| Formula | Symmetry | Case | Theory | Remark | Result | experiment |
|---|---|---|---|---|---|---|
| ZrTa5 | P2/m | - | HSE | - | density of states within about 0.4 eV of the Fermi level 1.115 states/eV per atom | - |
| tetragonal Sr2Ir2GaSi | P4mm | - | HSE | - | density of states within about 0.4 eV of the Fermi level 0.410 states/eV per atom | - |
| orthorhombic Hf2NbIn | Cmmm | - | r²SCAN | - | density of states within about 0.4 eV of the Fermi level 0.928 states/eV per atom; highest zone-centre vibration of the computed cell 183.0 cm⁻¹ | - |
| tetragonal Ca6AgAuIn4 | I4/mmm | - | r²SCAN | - | density of states within about 0.4 eV of the Fermi level 0.493 states/eV per atom; highest zone-centre vibration of the computed cell 196.9 cm⁻¹; energy of mixing from Ca3AgIn2 and Ca3AuIn2 in the P4/mmm structure 0.676 meV/atom | - |
| hexagonal CaRh3SnGe | P-6m2 | - | HSE | doubtful | density of states within about 0.4 eV of the Fermi level 0.323 states/eV per atom | - |
| monoclinic LaY3GePTe2 | Pm | - | GGA-PBEsol | - | density of states within about 0.4 eV of the Fermi level 0.292 states/eV per atom; highest zone-centre vibration of the computed cell 270.9 cm⁻¹; energy of mixing from La4GePTe2 and Y4GePTe2 in the P2/m structure 5.099 meV/atom | - |
| monoclinic Sc4Pd3PtZn2 | Cm | - | GGA-PBEsol | - | density of states within about 0.4 eV of the Fermi level 0.674 states/eV per atom; shear modulus (Hill average) 39.91 GPa; Young's modulus (Hill average) 108.0 GPa; highest zone-centre vibration of the computed cell 267.0 cm⁻¹; energy of mixing from Sc2Pd2Zn and Sc2Pt2Zn in the Immm structure -4.076 meV/atom; Poisson's ratio (Hill average) 0.353 | - |
| tetragonal Ti2Zr2N | P4/mmm | - | GGA-PBEsol | - | density of states within about 0.4 eV of the Fermi level 0.943 states/eV per atom; highest zone-centre vibration of the computed cell 532.5 cm⁻¹ | - |
| hexagonal ScTiB4 | P6/mmm | superlattice, 1/1 stacking | GGA-PBEsol | - | density of states within about 0.4 eV of the Fermi level 0.246 states/eV per atom; shear modulus (Hill average) 239.8 GPa; Young's modulus (Hill average) 533.9 GPa; elastic constant C11 602.5 GPa; elastic constant C12 54.19 GPa; elastic constant C13 87.79 GPa | - |
| orthorhombic AgBiS | Pnma | with the lattice vectors of AgSbS | r²SCAN | - | density of states within about 0.4 eV of the Fermi level 0.072 states/eV per atom | - |
| orthorhombic Al3GaN2P2 | Cmm2 | - | N12 | - | density of states within about 0.4 eV of the Fermi level 0.138 states/eV per atom | - |
| tetragonal Gd3ZrO | P-4m2 | - | r²SCAN | doubtful: the cells may be in different spin or electronic states, so their differences needn't come from the stated change | density of states within about 0.4 eV of the Fermi level 0.815 states/eV per atom; largest spin moment on one atom 7.151 μB | - |
| tetragonal NbPt3Zn2 | P4/mmm | - | r2SCAN+SOC | - | density of states within about 0.4 eV of the Fermi level 0.362 states/eV per atom | - |
| trigonal V3Re2WP6 | P-31m | - | r²SCAN | - | density of states within about 0.4 eV of the Fermi level 0.445 states/eV per atom; highest zone-centre vibration of the computed cell 456.4 cm⁻¹; energy of mixing from VWP2 and VReP2 in the P-3m1 structure -9.319 meV/atom | - |
| Sc3RuAl2 | P4/mmm | - | GGA-PBEsol | - | density of states within about 0.4 eV of the Fermi level 0.400 states/eV per atom | - |
| orthorhombic Fe6Co3Ni | Amm2 | - | r²SCAN | - | density of states within about 0.4 eV of the Fermi level 0.627 states/eV per atom; spin polarisation near the Fermi level -58.10 %; shear modulus (Hill average) 91.88 GPa; Young's modulus (Hill average) 238.0 GPa; highest zone-centre vibration of the computed cell 323.6 cm⁻¹; largest spin moment on one atom 2.929 μB | - |
| rhombohedral MnPd3 | R-3m | - | DFT-LDA | - | density of states within about 0.4 eV of the Fermi level 1.133 states/eV per atom; spin polarisation near the Fermi level 19.25 %; largest spin moment on one atom 3.810 μB | MnPd3 (long-period Cu3Au-type superlattice, I4/mmm): ordered moment = 4.1 μB (powder, for Mn, neutron diffraction) |
| MgCd2Ir2Ag | I4mm | - | DFT-LDA | - | density of states within about 0.4 eV of the Fermi level 0.506 states/eV per atom | - |
| 9R-BaRuO3 | R-3m | [11-20] axis strained by -3.6%, remaining dimensions unchanged | r²SCAN | doubtful: the average over energy may be far from the value at the Fermi level itself, and can even change the other way | density of states within about 0.4 eV of the Fermi level 0.571 states/eV per atom | - |
| orthorhombic ZrTaMo3 | Fmm2 | - | r²SCAN | - | density of states within about 0.4 eV of the Fermi level 0.788 states/eV per atom | - |
| hexagonal YHfB4 | P6/mmm | superlattice, 1/1 stacking | rMS-RPBEl | - | density of states within about 0.4 eV of the Fermi level 0.222 states/eV per atom | - |
| orthorhombic HfZn2Ga | F222 | - | r2SCAN+SOC | - | density of states within about 0.4 eV of the Fermi level 0.615 states/eV per atom | - |
| tetragonal TiCo2Ga | I4/mmm | - | DFT-LDA | - | density of states within about 0.4 eV of the Fermi level 0.720 states/eV per atom; spin polarisation near the Fermi level 20.27 %; largest spin moment on one atom 0.463 μB | - |
| Ga2AlBi3 | Pmm2 | on the lattice of Ga2AlSb3 | GGA-PBEsol | - | density of states within about 0.4 eV of the Fermi level 0.068 states/eV per atom | - |